Simulation summary

According to harmonic transition-state theory on rev-vdW-DF2, bond cleavage in NH<sub>3</sub>* to yield NH<sub>2</sub>* and H* on Ir(211) with an acetylacetonate adlayer of 1.6 ligands nm⁻² (1.82 nm² cell, acac: acetylacetonate) (remark: this method missed its lab check on clean surfaces' barriers; the layer has a lower arrangement that the search missed; counts from the reactant's rearranged layer; the search may have missed a lower arrangement of the layer) has a log10 of the backward rate constant in s⁻¹ (300 °C, per site at unit coverages) of -0.2.